Crystal & Space group & Theory & Result \\
\hline
cubic MgIr2Al & Fm-3m & DFT-r2SCAN & electrons per atom (filled shells, Ir 5d) 8.3; band centre from the Fermi level (filled shells, Ir 5d) -2.54 eV; electrons per atom (filled shells, Al 3p) 2.4; band centre from the Fermi level (filled shells, Al 3p) -3.93 eV \\
monoclinic TlRh(SO4)2 & C2/m & DFT-r2SCAN & electrons per atom (filled shells, S 3p) 1.2; band centre from the valence band top (filled shells, S 3p) -7.49 eV; electrons per atom (filled shells, O 2p) 4.8; band centre from the valence band top (filled shells, O 2p) -4.34 eV \\
monoclinic PtBrCl3 & Cc & r2SCAN+rVV10 & electrons per atom (filled shells, Pt 5d) 8.1; band centre from the valence band top (filled shells, Pt 5d) -4.13 eV; electrons per atom (filled shells, Br 4p) 5.2; band centre from the valence band top (filled shells, Br 4p) -1.41 eV; electrons per atom (filled shells, Cl 3p) 5.2; band centre from the valence band top (filled shells, Cl 3p) -3.11 eV \\
orthorhombic SrBiO2I & Cmcm & DFT-r2SCAN & electrons per atom (filled shells, Bi 6s) 1.7; band centre from the valence band top (filled shells, Bi 6s) -8.19 eV; electrons per atom (filled shells, Bi 6p) 1.5; band centre from the valence band top (filled shells, Bi 6p) -3.10 eV; electrons per atom (filled shells, O 2p) 5.1; band centre from the valence band top (filled shells, O 2p) -2.03 eV \\
triclinic C26H28N6O4S2 & P-1 & r2SCAN+rVV10 & electrons per atom (filled shells, N 2p) 3.6; band centre from the valence band top (filled shells, N 2p) -4.05 eV; electrons per atom (filled shells, S 3p) 2.6; band centre from the valence band top (filled shells, S 3p) -4.41 eV \\
triclinic C17H12ClNO2 & P-1 & r2SCAN+rVV10 & electrons per atom (filled shells, C 2p) 2.7; band centre from the valence band top (filled shells, C 2p) -5.48 eV; electrons per atom (filled shells, H 1s) 0.6; band centre from the valence band top (filled shells, H 1s) -6.73 eV; electrons per atom (filled shells, O 2p) 4.7; band centre from the valence band top (filled shells, O 2p) -4.61 eV \\
tetragonal TlBa2CuHgO5 & I4mm & r2SCAN+U & electrons per atom (filled shells, Cu 3d) 9.2; band centre from the Fermi level (filled shells, Cu 3d) -4.00 eV; electrons per atom (filled shells, Hg 5d) 9.6; band centre from the Fermi level (filled shells, Hg 5d) -7.30 eV; electrons per atom (filled shells, O 2p) 5.2; band centre from the Fermi level (filled shells, O 2p) -2.35 eV \\
LaPtGa2Ge & I4mm & DFT-r2SCAN & electrons per atom (filled shells, Ge 4p) 2.7; band centre from the Fermi level (filled shells, Ge 4p) -3.17 eV \\
orthorhombic BaTe2O6 & Cmcm & DFT-r2SCAN & electrons per atom (filled shells, Ba 5p) 6.0; band centre from the valence band top (filled shells, Ba 5p) -10.99 eV; electrons per atom (filled shells, Te 5s) 1.0; band centre from the valence band top (filled shells, Te 5s) -8.99 eV; electrons per atom (filled shells, Te 5p) 1.6; band centre from the valence band top (filled shells, Te 5p) -5.20 eV \\
rhombohedral Nb3VSe8 & R-3m & r2SCAN+rVV10 & electrons per atom (filled shells, Nb 4d) 4.0; electrons per atom (filled shells, V 3d) 3.8; band centre from the Fermi level (filled shells, V 3d) -1.88 eV; electrons per atom (filled shells, Se 4p) 4.3; band centre from the Fermi level (filled shells, Se 4p) -3.25 eV \\
Rb2TlVSe4 & I-42m & r2SCAN+rVV10 & electrons per atom (filled shells, Rb 4p) 6.0; band centre from the valence band top (filled shells, Rb 4p) -10.39 eV; electrons per atom (filled shells, Tl 6s) 1.8; band centre from the valence band top (filled shells, Tl 6s) -4.01 eV; electrons per atom (filled shells, Tl 6p) 1.1; electrons per atom (filled shells, V 3d) 3.7 \\
monoclinic Ag2InGa6 & C2/m & DFT-r2SCAN & electrons per atom (filled shells, Ga 4s) 1.2; band centre from the Fermi level (filled shells, Ga 4s) -6.04 eV; electrons per atom (filled shells, Ga 4p) 2.0; band centre from the Fermi level (filled shells, Ga 4p) -3.69 eV \\
trigonal Ti4Ge2CO & P-3m1 & DFT-r2SCAN & electrons per atom (filled shells, C 2p) 3.3; band centre from the Fermi level (filled shells, C 2p) -3.75 eV; electrons per atom (filled shells, O 2p) 5.0; band centre from the Fermi level (filled shells, O 2p) -7.56 eV \\
triclinic C16H22Br6F2N2Sn & P-1 & r2SCAN+rVV10 & electrons per atom (filled shells, Sn 5p) 1.3; band centre from the valence band top (filled shells, Sn 5p) -2.93 eV; electrons per atom (filled shells, C 2p) 2.9; band centre from the valence band top (filled shells, C 2p) -4.59 eV; electrons per atom (filled shells, Br 4p) 5.4; band centre from the valence band top (filled shells, Br 4p) -1.08 eV \\
PrSi & Pnma & DFT-r2SCAN & electrons per atom (filled shells, Pr 5d) 2.3; band centre from the Fermi level (filled shells, Pr 5d) -1.79 eV; electrons per atom (filled shells, Si 3p) 2.8; band centre from the Fermi level (filled shells, Si 3p) -2.64 eV \\
monoclinic Y6SnTe3S2 & C2/m & r2SCAN+rVV10 & electrons per atom (filled shells, Te 5s) 1.6; band centre from the Fermi level (filled shells, Te 5s) -12.51 eV; electrons per atom (filled shells, Te 5p) 4.6; band centre from the Fermi level (filled shells, Te 5p) -4.14 eV; electrons per atom (filled shells, S 3p) 4.6; band centre from the Fermi level (filled shells, S 3p) -5.46 eV \\
trigonal SrVSbO6 & P-31c & DFT-r2SCAN & electrons per atom (filled shells, O 2p) 5.0; band centre from the valence band top (filled shells, O 2p) -1.80 eV \\
monoclinic La2Zn2Ga & C2/m & DFT-r2SCAN & electrons per atom (filled shells, La 5d) 2.4; band centre from the Fermi level (filled shells, La 5d) -1.68 eV; electrons per atom (filled shells, La 4f) 0.1; band centre from the Fermi level (filled shells, La 4f) -1.13 eV; electrons per atom (filled shells, Zn 3d) 9.9; band centre from the Fermi level (filled shells, Zn 3d) -7.25 eV \\
orthorhombic Mg4AgGa2 & Cmmm & DFT-r2SCAN & electrons per atom (filled shells, Ag 4d) 9.8; band centre from the Fermi level (filled shells, Ag 4d) -5.56 eV; electrons per atom (filled shells, Ga 4s) 1.7; band centre from the Fermi level (filled shells, Ga 4s) -6.34 eV; electrons per atom (filled shells, Ga 4p) 3.3; band centre from the Fermi level (filled shells, Ga 4p) -2.68 eV \\
Pd3BiSe & Imma & DFT-r2SCAN & electrons per atom (filled shells, Se 4p) 4.4; band centre from the Fermi level (filled shells, Se 4p) -4.63 eV \\
hexagonal Hf5ZnSb3 & P63/mcm & DFT-r2SCAN & electrons per atom (filled shells, Sb 5p) 3.5; band centre from the Fermi level (filled shells, Sb 5p) -4.18 eV \\
orthorhombic Sc6GeTe2 & Pnma & DFT-r2SCAN & electrons per atom (filled shells, Te 5s) 1.7; band centre from the Fermi level (filled shells, Te 5s) -12.60 eV; electrons per atom (filled shells, Te 5p) 4.6; band centre from the Fermi level (filled shells, Te 5p) -4.33 eV \\
monoclinic Ag2Cr2SiS6 & C2/m & DFT-r2SCAN & electrons per atom (filled shells, Ag 4d) 9.8; band centre from the valence band top (filled shells, Ag 4d) -3.48 eV; electrons per atom (filled shells, Cr 3d) 4.7; band centre from the valence band top (filled shells, Cr 3d) -2.03 eV; electrons per atom (filled shells, Si 3p) 2.2; electrons per atom (filled shells, S 3p) 4.7 \\
triclinic V2Ni4Pt3 & P-1 & DFT-r2SCAN & electrons per atom (filled shells, V 3d) 3.9; band centre from the Fermi level (filled shells, V 3d) -2.41 eV; electrons per atom (filled shells, Ni 3d) 8.8; band centre from the Fermi level (filled shells, Ni 3d) -1.89 eV; electrons per atom (filled shells, Pt 5d) 8.9; band centre from the Fermi level (filled shells, Pt 5d) -4.30 eV \\
monoclinic Li3LaY2Te6 & C2/m & r2SCAN+rVV10 & electrons per atom (filled shells, Te 5p) 4.8; band centre from the valence band top (filled shells, Te 5p) -1.88 eV \\
monoclinic HfZrSi2 & P21/m & DFT-r2SCAN & electrons per atom (filled shells, Hf 5d) 3.3; band centre from the Fermi level (filled shells, Hf 5d) -2.64 eV; electrons per atom (filled shells, Zr 4d) 3.3; band centre from the Fermi level (filled shells, Zr 4d) -2.48 eV; electrons per atom (filled shells, Si 3p) 2.9; band centre from the Fermi level (filled shells, Si 3p) -3.95 eV \\
CuGeSiP3 & Cm & DFT-r2SCAN & electrons per atom (filled shells, Cu 3d) 9.7; band centre from the Fermi level (filled shells, Cu 3d) -3.62 eV; electrons per atom (filled shells, Ge 4s) 1.3; band centre from the Fermi level (filled shells, Ge 4s) -10.83 eV; electrons per atom (filled shells, Ge 4p) 2.4; electrons per atom (filled shells, Si 3p) 2.4 \\
orthorhombic CuAu14Zn & Amm2 & DFT-r2SCAN & electrons per atom (filled shells, Cu 3d) 9.8; band centre from the Fermi level (filled shells, Cu 3d) -2.39 eV; electrons per atom (filled shells, Au 5d) 9.8; band centre from the Fermi level (filled shells, Au 5d) -4.44 eV; electrons per atom (filled shells, Zn 3d) 10; band centre from the Fermi level (filled shells, Zn 3d) -7.73 eV \\
Zr3Ru5B2 & P4/mbm & DFT-r2SCAN & electrons per atom (filled shells, Zr 4d) 2.9; band centre from the Fermi level (filled shells, Zr 4d) -2.40 eV; electrons per atom (filled shells, Ru 4d) 7.3; band centre from the Fermi level (filled shells, Ru 4d) -2.46 eV; electrons per atom (filled shells, B 2p) 2.4; band centre from the Fermi level (filled shells, B 2p) -3.95 eV \\
monoclinic Sr2ZnAl & P21/m & DFT-r2SCAN & electrons per atom (filled shells, Zn 3d) 10; band centre from the Fermi level (filled shells, Zn 3d) -7.33 eV; electrons per atom (filled shells, Al 3p) 3.6; band centre from the Fermi level (filled shells, Al 3p) -1.40 eV \\
orthorhombic RbAg2CuBr4 & Pmn21 & r2SCAN+rVV10 & electrons per atom (filled shells, Br 4p) 5.6; band centre from the valence band top (filled shells, Br 4p) -3.52 eV \\
rhombohedral KScNb6Cl18 & R3 & DFT-r2SCAN & electrons per atom (filled shells, K 3p) 6.0; band centre from the valence band top (filled shells, K 3p) -14.41 eV; electrons per atom (filled shells, Sc 3d) 1.4; electrons per atom (filled shells, Nb 4d) 3.8; band centre from the valence band top (filled shells, Nb 4d) -3.19 eV; electrons per atom (filled shells, Cl 3p) 5.4 \\